Simulation summary

α-Al2O3 (R-3c), C on O's site next to Si on Al's site, charge -1, C1 symmetry, local vibrational mode: the highest of 2, mainly a stretch of Si-C by RPBE at r2SCAN's lattice (remark: its lab check passed, but had no case like this) -> harmonic wavenumber 1130 cm-1
clean Si(111)-2×2 with adatoms, band of the twist of SiH2 bonded to two Si (mixed with the rock of SiH3 bonded to Si; one mode per cell) at the reacting site after the step Si2H6(g) → Si2H5* + H* (at an adatom and the nearest rest atom (bare Si and bare Si)), 1.5 nm² surface cell by PBEsol (remark: the product may have lower forms) -> harmonic wavenumber 638 cm-1
argutite (GeO2), Ga-H pair (Ga_Ge–H_i), charge 0, C1 symmetry, local vibrational mode: the highest of 3, mainly a stretch of O-H by PBEsol at r2SCAN's lattice -> harmonic wavenumber 3091 cm-1
α-quartz SiO2 (P3_221, #154), As-B pair (As_Si–B_Si), charge 0, C1 symmetry, local vibrational mode: the highest of 3, in a phonon gap by PBEsol at r2SCAN's lattice (remark: its lab check passed, but had no case like this; the structure may be metastable in r2SCAN) -> harmonic wavenumber 926 cm-1
gaseous HfCl2I⁻, singlet, anion of: dichloroiodohafnium by ωB97X-D3(BJ) -> harmonic wavenumber (mode 1 of 6 in ascending order) 26 cm-1, harmonic wavenumber (mode 2 of 6 in ascending order) 53 cm-1, harmonic wavenumber (mode 3 of 6 in ascending order) 64 cm-1, harmonic wavenumber (mode 4 of 6 in ascending order) 173 cm-1, harmonic wavenumber (mode 5 of 6 in ascending order) 325 cm-1, harmonic wavenumber (mode 6 of 6 in ascending order) 329 cm-1
beta-Si3N4, C-Mg pair (C_Si–Mg_Si), charge -1, C1 symmetry, local vibrational mode: the 2nd highest of 3 found about its light atoms by RPBE at r2SCAN's lattice (remark: further local modes may be missing) -> harmonic wavenumber 1208 cm-1
4H-SiC (P6_3mc, #186), Mg-Mg pair (Mg_Si–Mg_Si), 4H polytype, charge -1, C1 but nearly Cs symmetry, local vibrational mode: the highest of 3, mostly of atoms other than the defect's Mg, in a phonon gap by RPBE at r2SCAN's lattice (remark: its lab check passed, but had no case like this; the ground state's spin is unsure) -> harmonic wavenumber 678 cm-1
gaseous TiHCl⁺, doublet, cation of: chlorohydridotitanium by ωB97X-D3(BJ) -> harmonic wavenumber (mode 1 of 3 in ascending order) 374 cm-1, harmonic wavenumber (mode 2 of 3 in ascending order) 564 cm-1, harmonic wavenumber (mode 3 of 3 in ascending order) 1879 cm-1